Calculated properties

Compound	Symmetry	System	Functional	Remark	Surface energy [J/m2]
hexagonal CsSe4TlY2	P-6m2, hexagonal	(11-20) surface, 8.3 Å film	PBEsol	-	0.53
VRh	P4/mmm	(101) surface, 6.5 Å film	r2SCAN+rVV10	doubtful: it includes the strain energy of another functional's geometry	2.84
orthorhombic CuGe2P3	Imm2, orthorhombic	(1 0 0) surface, 7.6 Å film	MS1	doubtful: it includes the strain energy of another functional's geometry	0.79
hexagonal Co3Sc2Si	P63/mmc, hexagonal	(10-10) surface, 4.3 Å film	PBEsol+SOC	-	2.19
La3B2N4	Immm	(100) surface, 5.4 Å film	HSE06	doubtful: it includes the strain energy of another functional's geometry	1.30
tetragonal Fe4MnNi5	P4/m, tetragonal	(1 1 0) surface, 11.7 Å film	PBEsol	-	2.92
NbIr8	I4/mmm	(110) surface, 11.6 Å film	r2SCAN+SOC	doubtful: it includes the strain energy of another functional's geometry	2.96
rhombohedral BaCa2In2Mg2	R-3m, rhombohedral	(11-20) surface, 5.1 Å film	r2SCAN	-	0.61
trigonal La2O3Y	P-3m1, trigonal	(11-20) surface, 10.5 Å film	r2SCAN	-	1.31
AuAg5Zn6	Cmmm	(010) surface, 6.6 Å film	r2SCAN	-	0.99
orthorhombic Cs2I3Rb	Immm, orthorhombic	(1 0 0) surface, 5.3 Å film	PBEsol	-	0.14
hexagonal AgLaPb	P63mc, hexagonal	(11-20) surface, 7.3 Å film	r2SCAN+SOC	doubtful: it includes the strain energy of another functional's geometry	1.01
hexagonal AuC2Ti4Zn	P-6m2, hexagonal	(11-20) surface, 4.5 Å film	r2SCAN+SOC	doubtful: it includes the strain energy of another functional's geometry	2.23
orthorhombic Al2BP3	Imm2, orthorhombic	(1 0 0) surface, 7.2 Å film	HSE12s	doubtful: it includes the strain energy of another functional's geometry	0.95
monoclinic Br2CaH2O2Pb	Cm, monoclinic	(0 1 0) surface, 5.8 Å film	MACE-MPA-0 (machine-learned potential)	-	0.36
monoclinic Ga2Ni5Pt2	C2/m, monoclinic	(1 1 0) surface, 6.8 Å film	PBEsol	-	2.32
hexagonal lanthanum oxysulphide	-	(11-20) surface, 8.0 Å film	PET-OMat-S (machine-learned potential)	-	0.81
Ca4SnP	P4/mmm	(101) surface, 12.3 Å film	PBEsol	-	0.54
tetragonal HfNNb2	P4/nmm, tetragonal	(1 0 1) surface, 9.3 Å film	r2SCAN+SOC	doubtful: it includes the strain energy of another functional's geometry	2.42
3R-silver aluminium oxide	-	(10-10) surface, 6.7 Å film	LDA	doubtful: it includes the strain energy of another functional's geometry	2.71
rhombohedral Co3Cu3Pt	R3m, rhombohedral	(11-20) surface, 3.8 Å film	vdW-DF2	doubtful: it includes the strain energy of another functional's geometry	1.23
GaAl4N5	I-4	(100) surface, 7.0 Å film	HSE06	-	4.30
Rh3NiGa2	P4/mmm	(110) surface, 4.2 Å film	r2SCAN	-	1.75
trigonal Au2Ga2LaZn	P-3m1, trigonal	(11-20) surface, 8.8 Å film	HSEsol	doubtful: it includes the strain energy of another functional's geometry	1.17